First-principles data

We ran r2SCAN+rVV10 with HSE06 band edges on tetragonal BiOBr(001) on spinel MgIn2S4(100) and found that its Ev(BiOBr) - Ev(MgIn2S4) is -0.339 eV and its Ec(BiOBr) - Ec(MgIn2S4) is -0.271 eV. When P4mm PbTiO3(100) on Fd-3m Ge(110), fit 3 is calculated with r2SCAN+rVV10 with HSE06 band edges, the Ev(PbTiO3) - Ev(Ge) is -2.22 eV and the Ec(PbTiO3) - Ec(Ge) is -0.0382 eV. When rocksaline MgMoN2(10-12) on rock-salt MgO(100) is calculated with r2SCAN+rVV10 with HSE06 band edges, the Ev(MgMoN2) - Ev(MgO) is 3.42 eV and the Ec(MgMoN2) - Ec(MgO) is -1.99 eV. When trigonal Nd2O2Se(01-11) on cubic SrTiO3(100) is calculated with r2SCAN+rVV10 with HSE06 band edges (remark: 4f levels left out), the Ev(Nd2O2Se) - Ev(SrTiO3) is 1.62 eV and the Ec(Nd2O2Se) - Ec(SrTiO3) is 1.27 eV. When orthorhombic BaCO3(101) on cubic ZrO2(110), coincidence cell 2 is calculated with r2SCAN+rVV10 with HSE06 band edges, the Ev(BaCO3) - Ev(ZrO2) is -1.03 eV and the Ec(BaCO3) - Ec(ZrO2) is 0.242 eV. When tetragonal HfO2(001) on α-Cr2O3(0001) is calculated with r2SCAN+rVV10 with HSE06 band edges, the Ev(HfO2) - Ev(Cr2O3) is -2.04 eV and the Ec(HfO2) - Ec(Cr2O3) is -0.278 eV. When rhombohedral Sb2Te2Se(0001) on trigonal Ac2O3(0001) is calculated with r2SCAN+rVV10 with HSE06 band edges, the Ev(Sb2Te2Se) - Ev(Ac2O3) is 1.22 eV and the Ec(Sb2Te2Se) - Ec(Ac2O3) is -3.45 eV. When pyrite-type RuTe2(100) on anti-Ruddlesden–Popper Ca4Bi2O(001) is calculated with r2SCAN+rVV10 with HSE06 band edges, the Ev(RuTe2) - Ev(Ca4Bi2O) is -0.976 eV and the Ec(RuTe2) - Ec(Ca4Bi2O) is -1.20 eV. When orthorhombic FeP2(010) on tetragonal CuInSe2(101) is calculated with r2SCAN+rVV10 with HSE06 band edges, the Ev(FeP2) - Ev(CuInSe2) is -0.526 eV and the Ec(FeP2) - Ec(CuInSe2) is 0.346 eV. We ran r2SCAN+rVV10 with HSE06 band edges on F-43m AlP(100) on I4/mmm Bi2O2Te(112), fit 3 and found that its Ev(AlP) - Ev(Bi2O2Te) is -0.689 eV and its Ec(AlP) - Ec(Bi2O2Te) is 1.38 eV. When tetragonal ZrO2(101) on β-Zr2N2S(0001) is calculated with r2SCAN+rVV10 with HSE06 band edges, the Ev(ZrO2) - Ev(Zr2N2S) is -2.18 eV and the Ec(ZrO2) - Ec(Zr2N2S) is 2.08 eV. When orthorhombic Bi2GeO5(100) on rock-salt CdO(100) is calculated with r2SCAN+rVV10 with HSE06 band edges, the Ev(Bi2GeO5) - Ev(CdO) is -0.463 eV and the Ec(Bi2GeO5) - Ec(CdO) is 2.19 eV. When cubic AlP(110) on TiO2(112) [I41/amd], coincidence cell 2 is calculated with r2SCAN+rVV10 with HSE06 band edges, the Ev(AlP) - Ev(TiO2) is 2.05 eV and the Ec(AlP) - Ec(TiO2) is 0.721 eV. When P-3m1 ZrSe2(0001) on P63mc ZnO(0001)A is calculated with r2SCAN+rVV10 with HSE06 band edges, the Ev(ZrSe2) - Ev(ZnO) is 2.13 eV and the Ec(ZrSe2) - Ec(ZnO) is 0.458 eV. When HfO2(010) [Pbca] on orthorhombic Ta3N5(110) is calculated with r2SCAN+rVV10 with HSE06 band edges, the Ev(HfO2) - Ev(Ta3N5) is -2.68 eV and the Ec(HfO2) - Ec(Ta3N5) is 1.09 eV. We ran r2SCAN+rVV10 with HSE06 band edges on hexagonal AlN(10-10) on cubic BP(100) and found that its Ev(AlN) - Ev(BP) is -2.18 eV and its Ec(AlN) - Ec(BP) is 1.51 eV. When trigonal Se(10-10) on cubic Si(100), coincidence cell 4 is calculated with r2SCAN+rVV10 with HSE06 band edges, the Ev(Se) - Ev(Si) is 0.448 eV and the Ec(Se) - Ec(Si) is 0.908 eV. When Fdd2 PtF4(100) on Cmc21 Si2N2O(100) is calculated with r2SCAN+rVV10 with HSE06 band edges, the Ev(PtF4) - Ev(Si2N2O) is -0.437 eV and the Ec(PtF4) - Ec(Si2N2O) is -3.79 eV. We ran r2SCAN+rVV10 with HSE06 band edges on tetragonal HfO2(001) on cubic BaO(100) and found that its Ev(HfO2) - Ev(BaO) is -4.50 eV and its Ec(HfO2) - Ec(BaO) is -1.42 eV. When R-3 ZnGeO3(0001) on I4/mmm Sr4P2O(101) is calculated with r2SCAN+rVV10 with HSE06 band edges, the Ev(ZnGeO3) - Ev(Sr4P2O) is -2.78 eV and the Ec(ZnGeO3) - Ec(Sr4P2O) is -0.225 eV. We ran r2SCAN+rVV10 with HSE06 band edges on P63/mmc MoS2(0001) on R-3m GeSb2Te4(0001) and found that its Ev(MoS2) - Ev(GeSb2Te4) is -1.00 eV and its Ec(MoS2) - Ec(GeSb2Te4) is 0.215 eV. When cubic HfO2(110) on trigonal SiO2(01-11), coincidence cell 2 is calculated with r2SCAN+rVV10 with HSE06 band edges, the Ev(HfO2) - Ev(SiO2) is 0.601 eV and the Ec(HfO2) - Ec(SiO2) is -1.83 eV. We ran r2SCAN+rVV10 with HSE06 band edges on cubic MgSe(100) on cubic ScPtSb(100) and found that its Ev(MgSe) - Ev(ScPtSb) is -2.25 eV and its Ec(MgSe) - Ec(ScPtSb) is -0.495 eV. When trigonal SrSb2O6(11-20) on trigonal SrMg2N2(0001) is calculated with r2SCAN+rVV10 with HSE06 band edges, the Ev(SrSb2O6) - Ev(SrMg2N2) is -2.98 eV and the Ec(SrSb2O6) - Ec(SrMg2N2) is -1.07 eV.